Q: What does r²SCAN give for Cs2Cd3S4 (Ibam, orthorhombic)?
A: The ρ_calc is 4.44 g cm⁻³ and the atomisation energy per atom is 2.82 eV/atom.

Q: What does derived from HSE06, and from the study of self-trapping (r²SCAN, with the carrier's self-interaction removed), with any spin-orbit correction give for K8Zn4Ge4O15 (P21, monoclinic)?
A: The calculated energy gap, corrected for any spin-orbit coupling, minus the depth of the self-trapped hole (STH) state measured from the VBM is 1.93 eV.